Computed values

With transition-state theory on r²SCAN+rVV10, we obtain for the reaction [C5H8N2]H* + RuO4 → [C5H8N2]ORuO2(OH)* at a full inhibitor layer of 1,3-dimethylimidazol-2-ylidene (bound by IMe + H* → C5H9N2*; 0.7 per nm²) on amorphous SiO2 with 4.1 OH per 100 Å² of surface (1.45 nm² supercell, gas pressure 10 Pa) (remark: not checked against measurements; one patch of a glass that a learned potential made; the slab has a lower form; with estimated vibrations) a Arrhenius activation energy of the reaction from the adsorbed state (250 °C) of 1.05 eV, a log10 of the prefactor of the reaction from the adsorbed state in s⁻¹ (250 °C) of 11.6, a log10 of the rate constant of the reaction from the adsorbed state in s⁻¹ (250 °C) of 1.5, a log10 of the reverse rate constant in s⁻¹ (250 °C) of -10.1 and a log10 of the reaction probability per collision (250 °C) of -8.4.